Computed values

Formula; Space group; Case; Functional; Remark; Formation energy from the elements [eV/atom]; experiment
SrNb2O6; Pbcn; -; DFT-PBEsol; -; -2.97; -
Cu2GePbP4; I-4; -; DFT-r2SCAN; -; 0.02; -
Cr2AlC MAX phase; -; -; SevenNet-0 (machine-learned potential); -; -0.29; -
Na2CoF6; Fm-3m; -; DFT-r2SCAN; -; -2.32; -
W2MoGe2Si4; Fmm2; -; SCAN; -; -0.21; -
AuZn5; Amm2; -; DFT-PBEsol; -; -0.10; -
Sb2CuTe4; P3m1; -; OFR2; doubtful: it includes the strain energy of another functional's geometry; 0.05; -
BaSrHgP2; Cmc21; -; DFT-PBEsol; -; -0.90; -
BaCdAu2As2; P-3m1; -; DFT (LDA); doubtful: it includes the strain energy of another functional's geometry; -0.44; -
FeTiAs; P-62m; -; TM; doubtful; -0.36; -
Hf3Ni4; I4/mmm; -; DFT-r2SCAN; -; -0.30; -
CdCuTiSe4; I-4; -; PET-MAD-S 1.6 (machine-learned potential); -; -0.65; -
Ta4Se3S5; Cm; Cm order with 58% unlike pairs; rSCAN; doubtful: it includes the strain energy of another functional's geometry; -1.10; -
ordered InSe1.25S0.75; Cm; Cm ordered phase, 44% dissimilar pairs; MACE-MPA-0+D3(BJ) (machine-learned potential); -; -0.43; -
Ta4Pd; I4/m; -; DFT-HSE06; -; -0.15; -
Sb2RuTiO6; C2/m; -; TPSS; -; -1.38; -
NbCu2; I4/mmm; -; optB88-vdW; -; 0.06; -
Sc4Au3Cu; P4/mmm; -; vdW-DF3-opt1; -; -0.71; -
LiTmS2; R-3m; -; DFT-r2SCAN; -; -2.03; -
HfZr2TiN2; Amm2; -; mBEEF; -; -1.31; -
Tl5CuO2Te; P4/mmm; -; DFT-PBEsol; -; -0.31; -
NbO2; P-6m2; -; rev-vdW-DF2; -; -2.44; NbO2 (I41/a): formation enthalpy = -796.2 kJ/mol (298 K)
CsLuCdS3; Cmcm; -; optB88-vdW; -; -1.63; -
CoNi3GeSi3; Pm; -; r2SCAN+rVV10; doubtful: it includes the strain energy of another functional's geometry; -0.43; -